Simulation summary

HfVCo4 [No. 216], Sc substitutional on Hf, 1 in 4 / r2SCAN meta-GGA (remark: doubtful) / substitution energy 0.34 eV
Zr2CoGa [No. 11], (010)-oriented surface, 11.3 Å film / HSE06 hybrid DFT (remark: doubtful: it includes the strain energy of another functional's geometry) / E_surf 1.85 J/m2